First-principles data

When AuBi intermetallic (space group P4/mmm, #123) is calculated with LDA, the density of states within about 0.2 eV of the Fermi level is 0.416 states/eV per atom and the mean Fermi velocity is 11.05 10⁵ m/s.

When ScNbBi intermetallic (space group I4/mmm, #139) (with the lattice vectors of ScZrBi) is calculated with MS2, the density of states within about 0.2 eV of the Fermi level is 0.765 states/eV per atom.

When Te (space group Pm3̄m, #221) (external pressure of 1.5 GPa) is calculated with r²SCAN-L, the density of states within about 0.2 eV of the Fermi level is 0.567 states/eV per atom and the mean Fermi velocity is 15.45 10⁵ m/s.

We ran OFR2 on Y₂Pd₃ZnSi₄ (yttrium palladium zinc silicide) (space group P4̄m2, #115) (biaxially strained by +2% in the (001) plane) and found that its density of states within about 0.2 eV of the Fermi level is 0.295 states/eV per atom, its energy relative to the unstrained cell is 3.768 meV/atom and its mean in-plane stress, positive in tension is 2.272 GPa.

When VTe₂ (vanadium telluride) (space group P6₃mc, #186) (external pressure of 1 GPa) is calculated with LDA, the density of states within about 0.2 eV of the Fermi level is 0.933 states/eV per atom.

We ran LDA on Ba₂CaAu intermetallic (space group Pmmn, #59) (biaxially strained by -2.4% in the (100) plane) and found that its density of states within about 0.2 eV of the Fermi level is 1.122 states/eV per atom.

When Mg₂Y₆N (magnesium yttrium nitride) (space group Fm3̄m, #225) is calculated with HSE06, the density of states within about 0.2 eV of the Fermi level is 0.542 states/eV per atom, the shear modulus (Hill average) is 39.62 GPa, the Young's modulus (Hill average) is 95.13 GPa, the elastic constant C11 is 89.89 GPa, the elastic constant C12 is 34.45 GPa and the elastic constant C44 is 50.34 GPa.

We ran PBEsol on MgScPd₂ intermetallic (space group Cmmm, #65) and found that its density of states within about 0.2 eV of the Fermi level is 0.519 states/eV per atom.

When In2Sn2O5 (space group P-3m1) (on the lattice of In2Zn2O5) is calculated with rev-vdW-DF2, the density of states within about 0.2 eV of the Fermi level is 0.083 states/eV per atom.

When NbNi₂Si (niobium nickel silicide) (space group Fm3̄m, #225) is calculated with vdW-DF2, the density of states within about 0.2 eV of the Fermi level is 0.544 states/eV per atom and the mean Fermi velocity is 4.266 10⁵ m/s.

We ran r²SCAN on V3Ta5 (space group P4/mmm) (+2% biaxial strain in the (001) plane) and found that its density of states within about 0.2 eV of the Fermi level is 1.593 states/eV per atom and its mean in-plane stress, positive in tension is 4.352 GPa.

When W₂IrPt intermetallic (space group Pmmm, #47) is calculated with LDA, the density of states within about 0.2 eV of the Fermi level is 0.545 states/eV per atom and the mean Fermi velocity is 5.059 10⁵ m/s.